Calculated properties

crystal & space group & case & theory & remark & result \\
\hline
one Mn atom on substrate-free monolayer 1H-TaS₂ with an isolated O_S point defect in the top S sublayer & - & - & rev-vdW-DF2 & the same calculation in r2SCAN+rVV10 missed its lab check & binding energy (at its deepest site, against the free atom, positive if bound) 3.70 eV; energy relative to the free atom (at the transition state for passing through) -0.90 eV; energy relative to bulk Mn (at its deepest site) 0.24 eV; energy relative to bulk Mn (at the transition state for passing through) 3.04 eV; energy relative to an adatom on the pristine sheet (at its deepest site) -0.08 eV; energy relative to an adatom on the pristine sheet (at the transition state for passing through) 2.72 eV \\
Al & Fm-3m & Mn-N pair (Mn on Al's site and interstitial N), 108-site supercell, 4.33 Å apart, sharing 1 host neighbour, N beside 4 Al & RPBE on rescaled r2SCAN geometries & not checked against measurements; takes r2SCAN's k-mesh correction, which is too large for this functional; may not be converged with the k-mesh & binding energy (positive if they attract) 0.078 eV \\
one Ti atom on free-standing pristine graphene, at 4% biaxial tension & - & - & RPBE on r2SCAN+rVV10 geometries & the same calculation in r2SCAN+rVV10 missed its lab check & binding energy (at its deepest site, against the free atom, positive if bound) 1.59 eV; energy relative to the free atom (at the transition state for passing through) 3.93 eV \\
one Al atom on substrate-free monolayer 1H-WS₂ with an isolated O_S point defect in the top S sublayer & - & - & r2SCAN+rVV10 & this method missed its lab check & binding energy (at its deepest site, against the free atom, positive if bound) 1.74 eV; energy relative to the free atom (at the transition state for passing through) 3.03 eV; energy relative to bulk Al (at its deepest site) 2.00 eV; energy relative to bulk Al (at the transition state for passing through) 6.76 eV; energy relative to an adatom on the pristine sheet (at its deepest site) -0.65 eV; energy relative to an adatom on the pristine sheet (at the transition state for passing through) 4.11 eV \\
Cu & Fm3̄m & Cl_Cu-H_i pair, 108-site supercell, pair separation 4.03 Å, 1 common host neighbor, H coordinated by 6 Cu & PBEsol on rescaled r2SCAN geometries & not checked against measurements & binding energy (positive if they attract) -0.035 eV \\
single Zr atom on freestanding graphene with a divacancy whose 4 edge carbons each bind a single H & - & - & r2SCAN+rVV10 & this method missed its lab check; a lower state that displaces an atom of the sheet isn't counted & binding energy (at its deepest site, against the free atom, positive if bound) 3.49 eV; energy relative to bulk Zr (at its deepest site) 2.47 eV; energy relative to an adatom on the pristine sheet (at its deepest site) -1.63 eV \\
one Ti atom on free-standing monolayer h-BN with a single B vacancy, at 6% biaxial tension & - & - & HSE06+rVV10 on r2SCAN+rVV10 geometries & the same calculation in r2SCAN+rVV10 missed its lab check & binding energy (at its deepest site, against the free atom, positive if bound) 12.10 eV; energy relative to the free atom (at the transition state for passing through) -11.95 eV \\
one Re atom on free-standing monolayer h-BN with a 21.8° tilt boundary of pentagons and heptagons, with B-B bonds & - & - & rev-vdW-DF2 on r2SCAN+rVV10 geometries & the same calculation in r2SCAN+rVV10 missed its lab check; a second code binds it more weakly & binding energy (at its deepest site, against the free atom, positive if bound) 1.40 eV; energy relative to the free atom (at the transition state for passing through) 0.27 eV \\
single Y atom on S-deficient freestanding monolayer 1H-MoS₂, one S atom removed from the top surface & - & - & RPBE on r2SCAN+rVV10 geometries & the same calculation in r2SCAN+rVV10 missed its lab check & binding energy (at its deepest site, against the free atom, positive if bound) 4.92 eV; energy relative to the free atom (at the transition state for passing through) 2.12 eV; energy relative to an adatom on the pristine sheet (at its deepest site) -3.12 eV; energy relative to an adatom on the pristine sheet (at the transition state for passing through) 3.91 eV \\
one Bi atom on a free-standing trigonal-prismatic (1H) MoS₂ monolayer with two adjacent S top-bottom pairs missing & - & - & r2SCAN+rVV10 & this method missed its lab check & binding energy (at its deepest site, against the free atom, positive if bound) 2.97 eV; energy relative to the free atom (at the transition state for passing through) 0.55 eV; energy relative to bulk Bi (at its deepest site) -0.43 eV; energy relative to bulk Bi (at the transition state for passing through) 3.10 eV; energy relative to an adatom on the pristine sheet (at its deepest site) -2.65 eV; energy relative to an adatom on the pristine sheet (at the transition state for passing through) 0.88 eV \\
lone Sb atom on a free-standing 1H-MoS₂ sheet, one layer thick, with Re substituting for one Mo & - & - & rev-vdW-DF2 on r2SCAN+rVV10 geometries & the same calculation in r2SCAN+rVV10 missed its lab check; may not be converged; a lower state that displaces an atom of the sheet isn't counted & binding energy (at its deepest site, against the free atom, positive if bound) 1.10 eV; energy relative to an adatom on the pristine sheet (at its deepest site) -0.60 eV \\
one aluminum atom on a free-standing graphene sheet with a single carbon vacancy & - & - & rev-vdW-DF2 on r2SCAN+rVV10 geometries & the same calculation in r2SCAN+rVV10 missed its lab check & binding energy (at its deepest site, against the free atom, positive if bound) 5.41 eV; energy relative to the free atom (at the transition state for passing through) -3.81 eV; energy relative to an adatom on the pristine sheet (at its deepest site) -4.27 eV; energy relative to an adatom on the pristine sheet (at the transition state for passing through) -2.67 eV \\
one V atom on free-standing monolayer 1H-MoS₂ with O substituting both S atoms of one column & - & - & RPBE on r2SCAN+rVV10 geometries & the same calculation in r2SCAN+rVV10 missed its lab check; a lower state that displaces an atom of the sheet isn't counted & binding energy (at its deepest site, against the free atom, positive if bound) 2.19 eV; energy relative to an adatom on the pristine sheet (at its deepest site) -0.17 eV \\
one Mn atom on substrate-free monolayer 1H-WS₂ with a W-centred vacancy including three of its first-shell S atoms (cut from the top face) & - & - & r2SCAN+rVV10 & this method missed its lab check & binding energy (at its deepest site, against the free atom, positive if bound) 4.53 eV; energy relative to bulk Mn (at its deepest site) -1.07 eV; energy relative to an adatom on the pristine sheet (at its deepest site) -3.90 eV \\
one Mn atom on free-standing monolayer h-BN with a six-atom hole (one ring) whose 6 rim atoms each carry one H & - & - & HSE06+rVV10 on r2SCAN+rVV10 geometries & the same calculation in r2SCAN+rVV10 missed its lab check & binding energy (at its deepest site, against the free atom, positive if bound) 0.19 eV; energy relative to the free atom (at the transition state for passing through) 1.68 eV; energy relative to an adatom on the pristine sheet (at its deepest site) -0.01 eV; energy relative to an adatom on the pristine sheet (at the transition state for passing through) 1.86 eV \\
one Fe atom on free-standing monolayer 1T-PtSe2 with one Pt vacancy & - & - & RPBE on r2SCAN+rVV10 geometries & the same calculation in r2SCAN+rVV10 missed its lab check; may not be converged; the atom pulls one of the sheet's from its place; a much deeper state that heals the lattice may be missing & binding energy (at its deepest site, against the free atom, positive if bound) 6.48 eV; energy relative to an adatom on the pristine sheet (at its deepest site) -4.84 eV \\
one Ru atom on substrate-free monolayer 1H-WSe₂ with a W-centred vacancy including three of its first-shell Se atoms (cut from the top face) & - & - & rev-vdW-DF2 on r2SCAN+rVV10 geometries & the same calculation in r2SCAN+rVV10 missed its lab check & binding energy (at its deepest site, against the free atom, positive if bound) 7.47 eV; energy relative to the free atom (at the transition state for passing through) -6.29 eV; energy relative to an adatom on the pristine sheet (at its deepest site) -4.96 eV; energy relative to an adatom on the pristine sheet (at the transition state for passing through) -3.78 eV \\
one V atom on free-standing monolayer h-BN with a six-atom hole (one ring) whose 6 rim atoms each carry one H & - & - & r2SCAN+rVV10 & this method missed its lab check & binding energy (at its deepest site, against the free atom, positive if bound) 0.81 eV; energy relative to the free atom (at the transition state for passing through) -0.23 eV; energy relative to bulk V (at its deepest site) 4.10 eV; energy relative to bulk V (at the transition state for passing through) 4.68 eV; energy relative to an adatom on the pristine sheet (at its deepest site) -0.14 eV; energy relative to an adatom on the pristine sheet (at the transition state for passing through) 0.43 eV \\
one Sn atom on a perfect hexagonal SiO₂ bilayer sheet without a substrate & - & - & r2SCAN+rVV10 & this method missed its lab check & binding energy (at its deepest site, against the free atom, positive if bound) 0.30 eV; energy relative to the free atom (at the transition state for passing through) 1.42 eV; energy relative to bulk Sn (at its deepest site) 3.09 eV; energy relative to bulk Sn (at the transition state for passing through) 4.81 eV \\
one Hf atom on free-standing monolayer 1H-WS2 with two neighbouring S vacancies in the upper face & - & - & RPBE on r2SCAN+rVV10 geometries & the same calculation in r2SCAN+rVV10 missed its lab check & binding energy (at its deepest site, against the free atom, positive if bound) 5.46 eV; energy relative to the free atom (at the transition state for passing through) -0.64 eV; energy relative to an adatom on the pristine sheet (at its deepest site) -4.13 eV; energy relative to an adatom on the pristine sheet (at the transition state for passing through) 0.69 eV \\
one Nb atom on a free-standing h-BN monolayer with a four-atom vacancy (one B atom plus its three nearest neighbors removed) & - & - & RPBE on r2SCAN+rVV10 geometries & the same calculation in r2SCAN+rVV10 missed its lab check & binding energy (at its deepest site, against the free atom, positive if bound) 2.30 eV; energy relative to an adatom on the pristine sheet (at its deepest site) -1.83 eV \\
Ag & Fm3̄m & Cu_Ag–In_Ag defect pair, 108-site supercell, pair separation 4.13 Å, lattice-site separation 4.11 Å, 4 common host neighbors & RPBE on rescaled r2SCAN geometries & the same calculation in r2SCAN missed its lab check on indium's pairs in Cu and Ag & binding energy (positive if they attract) -0.006 eV \\
one Bi atom on a free-standing h-BN monolayer with a four-atom vacancy (one N atom plus its three nearest neighbors removed) & - & - & r2SCAN+rVV10 & this method missed its lab check & binding energy (at its deepest site, against the free atom, positive if bound) 6.46 eV; energy relative to the free atom (at the transition state for passing through) -6.30 eV; energy relative to bulk Bi (at its deepest site) -3.92 eV; energy relative to bulk Bi (at the transition state for passing through) -3.75 eV; energy relative to an adatom on the pristine sheet (at its deepest site) -6.28 eV; energy relative to an adatom on the pristine sheet (at the transition state for passing through) -6.12 eV \\
single Ga atom on Se-deficient freestanding monolayer 1H-MoSe₂, one Se atom removed from the top surface & - & - & r2SCAN+rVV10 & this method missed its lab check & binding energy (at its deepest site, against the free atom, positive if bound) 2.72 eV; energy relative to the free atom (at the transition state for passing through) 1.01 eV; energy relative to bulk Ga (at its deepest site) 0.31 eV; energy relative to bulk Ga (at the transition state for passing through) 4.04 eV; energy relative to an adatom on the pristine sheet (at its deepest site) -1.47 eV; energy relative to an adatom on the pristine sheet (at the transition state for passing through) 2.26 eV \\